{"compound": "Cu2S2SiTe2Zn", "space_group": "C2, no. 5", "method": "HSE06", "computed band gap [eV]": 1.80}
{"compound": "GeHoMn", "space_group": "Pnma, no. 62", "method": "r2SCAN", "remark": "4f levels left out", "computed band gap [eV]": 0.00}